Task: estimate the transition-state theory on r2SCAN+rVV10 result for tetrakis(dimethylamido)hafnium adsorbed on a full inhibitor layer of (dimethylamino)trimethylsilane (bound by SiMe3(NMe2) + H* → SiC3H9* + C2H7N; 3.1 per nm²) on hydroxylated m-HfO₂(1̄11) (2.3 terminal OH/nm², 2.3 bridging OH/nm²) (1.31 nm² cell) (remark: not checked against measurements; with estimated vibrations).
Answer: log10 of the rate constant of molecular desorption in s⁻¹ (150 °C) 12.5

Q: What does transition-state theory on ωB97M-V//r2SCAN+rVV10 give for tetrakis(ethylmethylamido)hafnium adsorbed on Cl-covered α-cristobalite SiO₂(101) (Cl coverage 4.9 nm⁻²) (1.63 nm² cell) (remark: not checked against measurements)?
A: The log10 of the rate constant of molecular desorption in s⁻¹ (150 °C) is 11.0 and the log10 of the rate constant of molecular desorption in s⁻¹ (250 °C) is 12.6.

Task: estimate the transition-state theory on r2SCAN+rVV10 result for tricarbonyl(trimethylenemethane)ruthenium adsorbed on a full inhibitor layer of octylphosphonic acid (bound by OctPO3H2 → PC8H18O3* + ½ H2; 5.0 per nm²) on clean TiN(100) surface (1.78 nm² cell) (remark: not checked against measurements; with estimated vibrations).
Answer: log10 of the rate constant of molecular desorption in s⁻¹ (150 °C) 12.8

Q: What does transition-state theory on optB88-vdW//r2SCAN+rVV10 give for tris(acetylacetonato)ruthenium adsorbed on bare Cu(111) (1.48 nm² cell) (remark: not checked against measurements; a lower, reacted state exists)?
A: The log10 of the rate constant of molecular desorption in s⁻¹ (150 °C) is 12.1.

Task: estimate the transition-state theory on optB88-vdW//r2SCAN+rVV10 result for (cyclopentadienyl)tris(dimethylamido)hafnium adsorbed on a full inhibitor layer of ethanethiol (bound by EtSH → C2H5S* + ½ H2; 6.1 per nm²) on W (110), bare (1.48 nm² cell) (remark: not checked against measurements; with estimated vibrations).
Answer: log10 of the rate constant of molecular desorption in s⁻¹ (150 °C) 11.6

Task: estimate the transition-state theory on optB88-vdW//r2SCAN+rVV10 result for tris(dimethylamino)silane adsorbed on a full inhibitor layer of butanethiol (bound by BuSH → C4H9S* + ½ H2; 5.7 per nm²) on Ru (0001), bare (1.57 nm² cell) (remark: not checked against measurements; with estimated vibrations).
Answer: log10 of the rate constant of molecular desorption in s⁻¹ (150 °C) 11.1 and log10 of the rate constant of molecular desorption in s⁻¹ (250 °C) 12.5

Task: estimate the transition-state theory on HSE06-D3(BJ)//r2SCAN+rVV10 result for bis(ethylcyclopentadienyl)ruthenium adsorbed on a full inhibitor layer of acetic acid (bound by AcOH + OH* → C2H3O2* + H2O; 4.1 per nm²), less one molecule per cell, on amorphous MoO3 with 4.1 OH per nm² (a model of molybdenum's native oxide) (1.46 nm² cell) (remark: not checked against measurements; a structure isn't fully relaxed; one patch of a glass that a learned potential made; the reference layer relaxed to a lower form; with estimated vibrations).
Answer: log10 of the rate constant of molecular desorption in s⁻¹ (150 °C) 12.6

Q: What does transition-state theory on ωB97M-V//r2SCAN+rVV10 give for tetrakis(dimethylamido)hafnium adsorbed on β-Si₃N₄(0001) (surface coverage per nm²: 6.0 Cl, 6.0 NH) (1.50 nm² cell) (remark: not checked against measurements)?
A: The log10 of the rate constant of molecular desorption in s⁻¹ (150 °C) is 12.1.